Calculated properties

Formula & Space group & Method & Remark & Elastic constant C$_{11}$ [GPa] & Elastic constant C$_{12}$ [GPa] & Elastic constant C$_{13}$ [GPa] & Elastic constant C$_{33}$ [GPa] & Elastic constant C$_{44}$ [GPa] \\
\hline
NbAlN & P4/nmm, no. 129 & DFT-PBEsol & doubtful: the cell is unstable against strain in DFT & 364.0 & 163.1 & 159.6 & 18.90 & 99.75 \\